Computed values

KF (Fm-3m), at 4 GPa by MS2 -> mean electron mass 0.53 m_e
gallium chloride (Ga5Cl9) (R-3c, No. 167), under an applied pressure of 6 GPa by LDA -> mean electron mass 0.46 m_e
SnGe6SeTe6 (Cm, No. 8) by GGA-PBEsol -> mean electron mass 0.28 m_e
scandium indium aluminum nitride (Sc2InAlN4) (P2/m, No. 10) by GGA-PBE -> mean electron mass 0.50 m_e
alpha-Cr2O3, biaxial ε∥ = +1%, (11-20) plane by r²SCAN (remark: doubtful) -> mean electron mass 2.61 m_e
sodium tantalum niobium oxide (Na2TaNbO6) (R-3, No. 148), -2% strain applied along the [0001] axis by LDA (remark: doubtful: the result may have an error that comes from the set-up or the analysis) -> mean electron mass 0.50 m_e
Sc3InN4 (Pm-3m), -2.4% biaxial strain in the (001) plane by PBE+D2 -> mean electron mass 0.31 m_e
wurtzite CdTe by GGA-PBE -> mean electron mass 0.05 m_e; vs measured: CdTe (F-43m): electron mass 0.11 m_e (298 K)